Calculated properties

With DFT-r2SCAN, we obtain for an O vacancy paired with H at an interstitial site ($\mathrm{V_{O}}$–$\mathrm{H_{i}}$) in c-indium(III) oxide (charge +1, C1 symmetry, local vibrational mode: the highest of 3) (remark: the H fills the vacancy) a deuterium isotopic shift Δν in the harmonic approximation (D substituted for the defect H) of -293.0 cm^-1 and a ratio of harmonic wavenumbers before and after replacing the H atom in the defect with deuterium of 1.380.